Simulation summary

compound & space group & system & method & result \\
\hline
TeTi3 & Pm-3n & NM calculation & r2SCAN meta-GGA & V/N 17.4 Å3/atom \\
HfN2Zn & P3m1 & - & HSE06 hybrid DFT & calculated direct band gap 3.69 eV; calculated band gap with SOC 3.31 eV; crystallographic density D_x 9.32 g/cm3; energy above the lowest-energy combination of other phases -45 meV atom⁻¹ \\
AsO2Rb & Pbcm & - & r²SCAN+rVV10 & crystallographic density D_x 4.20 g/cm3; energy above the lowest-energy combination of other phases -46 meV atom⁻¹; cohesive energy per atom 4.08 eV/atom \\
H8La2Sr & I4/mmm & - & DD-RSH-CAM with spin-orbit coupling & calculated band gap E_g 1.29 eV \\